DFT results

r2SCAN predicts that a neutral Ga-on-Mg antisite (next to 8 Mg and 4 Sn) in Mg6GaSn (P4/mmm) (32-atom cell) has a mean outward shift of the defect site's first shell of neighbours of -0.021 Å and a largest shift of a host atom of 0.056 Å.

PET-OMAD-S (machine-learned potential) predicts that AuCaInMg (110) (No. 12) (8.2 Å slab) has a surface energy of 0.9 J/m2.

HSE06 predicts that In₂N₇Sc₂Y₃ (No. 44) has a computed widest gap near the Fermi level of 1.739 eV and a computed gap between filled and empty levels of 1.739 eV.

PBEsol predicts that Li₂NiO₂ (0001) (No. 164) (9.9 Å slab) has an ionization potential of 2.3 eV.

PBEsol predicts that a neutral N monovacancy in CdKN₃O₆ (No. 146) (simulation box of 33 atoms) has a net spin moment of the cell of 1 μB and a largest spin moment on one atom of 0.356 μB.

r2SCAN+D3(BJ) gives Cu₃O₅Sr₂ (No. 65) a formation energy of -1.7 eV/atom.

HSEsol gives a neutral Mo-on-Nb antisite (site 1 of 2) in ordered Ta₀.₂₅Nb₀.₇₅Mo (No. 47) (simulation box of 32 atoms) a density of states within about 0.4 eV of the Fermi level of 0.562 states/eV per atom.

optPBE-vdW predicts that Ca₂Nb₃O₉Sr (No. 164) (remark: doubtful: the cell and its end members may not have kept one structure) has an energy of mixing from SrNbO3 and CaNbO3 in the Pm-3m structure of 0.503 meV/atom.